Computed values

Mg4Pd3 in R-3, Li substituting for Pd, 1 in 12 by vdW-DF3-opt1 (remark: doubtful) -> D(E) averaged from about 0.4 eV below to about 0.4 eV above E_F 0.382 states/eV per atom
KNa2LaCl6 in R3, neutral La-on-Na antisite (site 1 of 2), 30-atom cell, from the pure elements by DFT (r2SCAN) -> E_form 1.3 eV
tetragonal HfPd9Zn2 in P4/mmm, #123, Ag substitutional on Pd (AgPd) (site 2 of 4), 1/36 substitution by MACE-MPA-0 (machine-learned potential) -> substitutional energy 0.0 eV
orthorhombic Ag3AsS4 (silver tetrathioarsenate) in Pmn2_1, #31, Nb substitutional on Ag (NbAg) (site 2 of 2), 1/12 substitution by GW (G0W0@PBEsol) (remark: doubtful) -> computed largest energy gap near the Fermi level 0.516 eV